Computed values

Crystal	Symmetry	System	Theory	Remark	Result
Pt12VY3	No. 123	-	DFT-r2SCAN	-	Curie temperature 66 K; mean-field critical temperature 167 K; θCW 167 K; spin wave (SW) bandwidth WSW 207 meV
CuRhMn2	No. 25	-	r2SCAN + spin-orbit coupling	-	MAE per unit volume 0.30 MJ/m³; magnetic anisotropy energy (MAE) 0.051 meV per magnetic atom
AuCuTiHf	No. 99	197Au Mössbauer spectrum	DFT-r2SCAN	-	quadrupole splitting (QS) at the Au site -1.75 mm/s; principal EFG component Vzz at the Au site -16.5 ×10²¹ V/m²; EFG asymmetry (Au) 0.00
Zn3AuTi4	No. 51	-	DFT-r2SCAN	-	principal EFG component Vzz at the Au site -16.3 ×10²¹ V/m²; EFG asymmetry (Au) 0.40; unsigned quadrupole coupling constant (QCC) of Au 216 MHz; highest NQR transition frequency for Au 111 MHz
Pu3AcCs2O12	No. 2	-	DFT-r2SCAN	-	minimum plutonium–oxygen bond distance d_min 1.80 Å; minimum actinium–oxygen bond distance d_min 2.64 Å; minimum cesium–oxygen bond distance d_min 2.92 Å
Ga2CoLa3	No. 15	-	DFT-r2SCAN	-	minimum lanthanum–cobalt bond distance d_min 2.25 Å; minimum cobalt–gallium bond distance d_min 2.47 Å
BeRh5Mg2B2	No. 127	n-type carriers	r2SCAN + spin-orbit coupling	The undoped crystal's own electrons and holes change the coefficient by 10 μV/K or more up to 10²¹ per cm³ at 300 K, up to 10²¹ at 600 K and up to 10²¹ at 900 K, and the second set's often at heavier doping and lower temperature too. Those values, of which some even have their sign reversed, hang on the overlap, and on giving electrons and holes the same relaxation time. r2SCAN can close a real gap	thermoelectric power (TEP) at 900 K with doping of 1e+18 per cubic centimetre 8 μV/K; thermoelectric power (TEP) at 900 K with doping of 1e+19 per cubic centimetre 8 μV/K; thermoelectric power (TEP) at 900 K with doping of 1e+20 per cubic centimetre 8 μV/K; thermoelectric power (TEP) at 900 K with doping of 1e+21 per cubic centimetre 9 μV/K
AlIr2La2	No. 64	-	DFT-r2SCAN	-	principal EFG component Vzz at the Ir site -27.1 ×10²¹ V/m²; EFG asymmetry (Ir) 0.22
CaAs	No. 194	-	r2SCAN+rVV10	-	luminous transmittance T_lum for a 10 nm thin film 62 %
SnHgCa	No. 194	-	DFT-r2SCAN	-	principal EFG component Vzz at the Hg site 36.8 ×10²¹ V/m²; EFG asymmetry (Hg) 0.00
AuRu2CoLa6	No. 146	197Au Mössbauer spectrum	DFT-r2SCAN	-	quadrupole splitting (QS) at the Au site -2.31 mm/s; principal EFG component Vzz at the Au site -21.8 ×10²¹ V/m²; EFG asymmetry (Au) 0.00
alpha-gallium orthophosphate	-	300 K	DFT-r2SCAN	-	percentage of the inverse lifetime of heat-carrying phonons due to four-phonon collisions 5; coherence contribution to lattice thermal conductivity in percent 6
GaInSiF6	No. 156	-	DFT-r2SCAN	-	In RMS displacement per axis at 0 K 0.064 Å; Ga RMS displacement per axis at 0 K 0.069 Å; Si RMS displacement per axis at 0 K 0.054 Å; F RMS displacement per axis at 0 K 0.080 Å
Sc2Ca2Si2O	No. 139	n-type carriers	HSE06 + spin-orbit coupling	-	peak τ-scaled power factor σS²/τ at 300 K 3.7 ×10¹⁰ W/(m K² s); peak τ-scaled power factor σS²/τ at 600 K 7.8 ×10¹⁰ W/(m K² s); peak τ-scaled power factor σS²/τ at 900 K 12 ×10¹⁰ W/(m K² s)
AuCuCa2	No. 38	-	DFT-r2SCAN	-	principal EFG component Vzz at the Au site 15.7 ×10²¹ V/m²; EFG asymmetry (Au) 0.71
MnBa2Si2O7	No. 113	-	r2SCAN + spin-orbit coupling	-	manganese orbital moment m_orb for S ∥ c 0.002 μB; orbital contribution to the Mn magnetic moment with spins oriented along the a axis 0.001 μB
MnCoCuSe3	No. 11	-	r2SCAN + spin-orbit coupling	-	Mn orbital magnetic moment (spin quantization axis along b) 0.026 μB; Cu orbital moment for magnetization along [1 0 −0.05] 0.003 μB; Co orbital moment for magnetization along [1 0 −0.05] 0.117 μB; Mn orbital moment for magnetization along [1 0 −0.05] 0.019 μB
Fe8Mo3Ta	No. 156	-	r2SCAN + spin-orbit coupling	-	tantalum orbital moment m_orb for S ∥ c 0.012 μB; orbital contribution to the Ta magnetic moment with spins oriented along the a axis 0.012 μB
Ti2CrAu	P4/mmm	-	r2SCAN + spin-orbit coupling	-	MAE per unit volume 2.56 MJ/m³; magnetic anisotropy energy (MAE) 0.99 meV per magnetic atom
K3OI	No. 221	native K interstitial, defect formation energy minimized over growth conditions	r2SCAN+rVV10 with HSE06 band edges	-	defect formation energy at mid-gap 0.86 eV
ZnBr2 (zinc dibromide)	No. 142	O substitutional on Br, Wyckoff 16d, x = 0, y = 0.25, z = 0.0	DD-RSH-CAM	-	E(+/2+) - E_VBM 0.15 eV; E(0/+) - E_VBM 1.15 eV; E_CBM - E(0/+) 5.00 eV
BiAgP2Se6	No. 148	vacant P site, Wyck. 6c, x/a = 0, y/b = 0, z/c = 0.22	DFT-HSE06	further charges may be stable	E(-/+) - E_VBM 0.95 eV; E_CBM - E(-/+) 1.10 eV; E(3-/-) - E_VBM 1.52 eV; E_CBM - E(3-/-) 0.52 eV
InP (indium(III) phosphide)	-	W substitutional on In	DFT-HSE06	-	zero-phonon line for hole capture in charge state 0 1.12 eV; reorganisation energy λ for hole capture by a centre of charge 0 0.11 eV; PL band maximum ħω_max for radiative capture of a VBM hole in charge state 0 1.01 eV; PL band width W(300 K) for hole capture by the 0 state 0.18 eV
RbGaH2	Pnma	at 300 K	DFT-r2SCAN	-	percentage of the inverse lifetime of heat-carrying phonons due to four-phonon collisions 10; coherence contribution to lattice thermal conductivity in percent 7
IrSrO3	No. 15	-	DFT-r2SCAN	-	principal EFG component Vzz at the Ir site 25.5 ×10²¹ V/m²; EFG asymmetry (Ir) 0.39
C20H18I4N4O2	P-1	-	r2SCAN+rVV10 shifted to the HSE06 gap	-	α_direct at λ = 589 nm 9.6 per μm
Zn2NF (zinc nitride fluoride)	No. 33	-	DFT-r2SCAN	-	Zn RMS displacement per axis at 298 K 0.118 Å; N RMS displacement per axis at 298 K 0.104 Å; F RMS displacement per axis at 298 K 0.156 Å
Ag2PtMg3	No. 123	-	DFT-r2SCAN	-	principal EFG component Vzz at the Pt site 2.74 ×10²¹ V/m²; EFG asymmetry (Pt) 0.00
L21 VMn2Si	-	-	DFT-r2SCAN	-	magnon stiffness 1210 meV Å²; micromagnetic exchange constant 11 pJ/m
Li8N2Te	No. 109	S substitutional on N, defect formation energy minimized over growth conditions	r2SCAN with HSE06 band edges	further charges may be stable	defect formation energy at mid-gap 0.62 eV
Pb2C2O4Cl2	No. 12	holes	HSE06 + spin-orbit coupling	-	thermoelectric power (TEP) at 600 K with doping of 1e+18 per cubic centimetre 775 μV/K; thermoelectric power (TEP) at 600 K with doping of 1e+19 per cubic centimetre 576 μV/K; thermoelectric power (TEP) at 600 K with doping of 1e+20 per cubic centimetre 379 μV/K; thermoelectric power (TEP) at 600 K with doping of 1e+21 per cubic centimetre 188 μV/K
IrNiCoV	No. 47	193Ir Mössbauer spectrum	DFT-r2SCAN	-	quadrupole splitting (QS) at the Ir site -1.30 mm/s; principal EFG component Vzz at the Ir site -8.40 ×10²¹ V/m²; EFG asymmetry (Ir) 0.09